First-principles data

the aqueous cleavage of the Si-N bond of SiF3-NHSiH3 (a cluster model of silicon nitride) by HF2⁻, 3 further explicit waters, etchant at 1 mol/L, an alternative to the lowest path found, associative path by r2SCAN-D4/SMD//B3LYP-D4 (remark: this method missed its lab check; the vibrations don't confirm a saddle; ωB97M-V's Si-N barriers are far below those from measured etch rates) → ΔG‡ at 25 °C (maximum rise in G from the reactants or any prior minimum) 29.3 kJ/mol
gas-phase ion-pair formation e⁻ + RhCp(CO)(NMe3) → RhCp(CO)⁻ + NMe3⁺ + e⁻ by B2GP-PLYP-D3(BJ)//ωB97X-D3(BJ) (remark: not checked against measurements) → thermochemical onset at 0 K 7.66 eV
wz-AlN with a cation-site Sc concentration of 20.8%, fully relaxed, one Al₃₈Sc₁₀N₄₈ SQS, uniform switching through the layered hexagonal (P6_3/mmc) structure by HSE06 on r2SCAN+rVV10 geometries → theoretical electronic band gap (at the transition state) 3.43 eV
an extra Al atom in amorphous TeO2, charge +1, Fermi level at mid-gap, mean over cells' lowest sites by PBEsol on r2SCAN geometries (remark: not checked against measurements; a learned potential made the glass) → solution energy with respect to elemental bulk Al -4.61 eV, solution energy referenced to the isolated Al atom -8.42 eV
B20 PtAl by rev-vdW-DF2 → V/N 14.7 Å³ per atom
low-density amorphous InGaZnO₄ (5.24 g/cm³), In atom (neighbours O at 2.12, 2.15, 2.16 and 2.25 Å; H at 1.86 Å; nearest metal Zn at 2.97 Å; 1.86 Å from the defect) at an O vacancy holding one H (charge +1; as H on metal; the missing O was bonded to 2 In and 1 Zn; nearest metals In at 2.0 Å, In at 2.1 Å, Zn at 2.2 Å, Zn at 3.1 Å and Ga at 3.2 Å) by HSE06 ΔSCF on r2SCAN geometries (remark: not checked against measurements; a learned potential made the glass; without the cell's charged background, about 0.2 eV higher per unit of positive charge) → core-electron binding energy shift ΔCEBE of In 3d from the In mean in the defect-free film 0.41 eV
o-HfO₂ (space group Pca2₁), Er-on-Hf substitution (Er_Hf) by HSE06 → d_min(Er–O), q = +1 2.11 Å, off-center distance of the Er dopant, charge state +1 0.25 Å, d_min(Er–O), q = -1 2.15 Å, off-center distance of the Er dopant, charge state -1 0.04 Å
gaseous InCl(OMe)⁻, singlet, anion of: chloro(methoxo)indium by ωB97X-D3(BJ) → net Hirshfeld charge on the In atom 0.04 e, net Hirshfeld charge on the Cl atom -0.51 e, Hirshfeld (stockholder) charge of coordinated methoxide -0.53 e
ferroelectric LiNbO₃ (space group R3c), interstitial B (Bᵢ) by DD-RSH-CAM (remark: a lower state may be missing; a less sure level; this method missed its lab check) → (3+/2+) CTL above the VBM 4.92 eV, (3+/2+) CTL below the CBM 1.37 eV
gas-phase reaction Ru(allyl)2(cod) + H2 → Ru(allyl)H(cod) + propene, cod: 1,5-cyclooctadiene by PBE0-D3(BJ) → absolute value of the TS imaginary frequency 662 1/cm, H-H distance of the breaking bond at the TS 1.908 Å, d(Ru-C) of the breaking bond in the transition state 2.222 Å, length of the incipient C-H bond at the first-order saddle point 1.631 Å, length of the incipient Ru-H bond at the first-order saddle point 1.589 Å
rupture of the Si–N linkage of Si(NH₂)₃–N(SiH₃)₂ (a molecular model of silicon nitride) on reaction with the F⁻ ion in water, 3 extra explicit H2O, [etchant] = 1 M, associative pathway by PBE0-D3(BJ)/SMD//B3LYP-D4 (remark: this method missed its lab check) → Gibbs free energy of the reactant complex relative to the separated reactants at 25 °C 23.0 kJ/mol, ΔG_TS1 relative to the sum of the isolated reactants (Si–F bond making, T = 25 °C) 60.3 kJ/mol, Gibbs free energy change for forming the intermediate adduct from the separated reactants at 25 °C 46.9 kJ/mol, Gibbs energy at 25 °C of the second transition state, where the silicon–nitrogen bond breaks, referenced to infinitely separated reactants 83.8 kJ/mol, Gibbs free energy of the product complex relative to the separated reactants at 25 °C 16.0 kJ/mol
gaseous CH3CF=CH2⁺, doublet, cation of: 2-fluoropropene by ωB97X-D3(BJ) → shortest bond distance r(C–H) 1.084 Å, greatest internuclear distance among the carbon–hydrogen bonds 1.100 Å, shortest C–C bond length 1.415 Å, maximum carbon-carbon bond distance 1.459 Å, internuclear distance of the C–F bond 1.286 Å
SiHOC(CH₃)(CHC(CH₃)(O))/Ru(101̄1) by rev-vdW-DF2 (remark: some starts fell apart, so it may be short-lived) → Si–H bond length in the adsorbate 1.50 Å
amorphous Al₂O₃ with 7.2 OH/nm², bis(ethylbenzene)molybdenum adsorbed on a full inhibitor layer of bis(dimethylamino)dimethylsilane (bound by SiMe2(NMe2)2 + H* → SiC4H12N* + C2H7N; 1.8 per nm²), 1.11 nm² supercell, gas pressure 10 Pa by transition-state theory on rev-vdW-DF2//r2SCAN+rVV10 (remark: not checked against measurements; crowded by its periodic images; one patch of a glass that a learned potential made; the slab has a lower form; with estimated vibrations) → log10 of the equilibrium fractional coverage of the molecular (non-dissociated) precursor state at 250 °C, ignoring its reactions -8.3
bare W(110), inhibitor layer of 3-hexyne (bound by hexyne → C6H9* + ½ H2), 1.48 nm² cell by r2SCAN+rVV10 (remark: this method missed its lab check on layers' densities and losses) → reaction energy per added molecule from 0 to 0.7 per nm² -4.07 eV, reaction energy per added molecule from 0.7 to 1.3 per nm² -4.23 eV, reaction energy per added molecule from 1.3 to 2 per nm² -3.99 eV, reaction energy per added molecule from 2 to 2.7 per nm² -4.01 eV, reaction energy per added molecule from 2.7 to 3.4 per nm² -2.66 eV, reaction energy per added molecule from 3.4 to 4 per nm² -0.31 eV
adlayer of atomic Ni on Ni-terminated δ-Ni2Si(100) (axes b < a < c), slab cell with a surface area of 1.05 nm² by rev-vdW-DF2 (remark: lies above a mixture of thinner and denser layers in rev-vdW-DF2) → Φ at 17.2 adsorbates per nm² 5.08 eV, mean Bader charge per adsorbate at 17.2 per nm² -0.10 e